orthorhombic IrSi (space group Pnma), one I atom captured by the Si monovacancy / PBEsol on rescaled r2SCAN geometries (remark: not checked against measurements; the lowest interstitial has a host atom off its site, which may take a high barrier to reach; the small cell strains the interstitial, raising its energy) / log₁₀(N_vac/N_host) for a trapped I fraction of 0.5 at T = 100 °C: -73.4 / log₁₀(N_vac/N_host) for a trapped I fraction of 0.5 at T = 400 °C: -40.5 / log₁₀(N_vac/N_host) for a trapped I fraction of 0.5 at T = 800 °C: -25.3
(110) surface of CuCl, reaction Cu(SMe2)* + Cl* → Cu vacancy + CuCl(SMe2)(g) at a top Cu atom (originally bonded to 3 Cl), cell area 1.60 nm² / rev-vdW-DF2//r2SCAN+rVV10 (remark: not checked against measurements; the whole slab distorted, so it may not be the real surface) / ΔE_des of the etch product: 1.65 eV